{"formula": "triclinic V3W3Mo", "sg": "P-1", "case": "Mo-site Re (Re(Mo)), 1 of 4 replaced", "xc": "r2SCAN meta-GGA", "ΔE_sub [eV]": -0.70}
{"formula": "Nb11CuO12", "sg": "I4/mmm", "xc": "DFT (PBEsol)", "cell parameter a [angstrom]": 8.398, "cell parameter along the c axis [angstrom]": 8.284}
{"formula": "RaWF6", "sg": "R-3m", "case": "neutral Li interstitial, 24-atom cell, from the pure elements", "xc": "r2SCAN+SOC", "energy of formation [eV]": -0.64}
{"formula": "tetragonal YZrGe", "sg": "I4/mmm", "case": "Ge-site As (As(Ge)), 1 of 10 replaced", "xc": "r2SCAN meta-GGA", "D(E) averaged from about 0.4 eV below to about 0.4 eV above EF [states/eV per atom]": 0.967}